Q: What does PBEsol ΔSCF on r2SCAN+rVV10 geometries give for a Br atom (in Br3Ti; bonded to Ti, and to Si of the surface; one of 2 alike) of reacted TiBr4 (split into Br3Ti (on Co and Si) and Br (on Co and Si)) on bare CoSi2(111), ending in a Si-Co-Si trilayer (coverage 0.91 per nm²) (remark: not checked against measurements; other products may be lower)?
A: The Br 3d5/2 BE shift (after adding the work function of the surface without adsorbates, reference: Br attached to Ti in TiBr4 vapor) is -1.97 eV.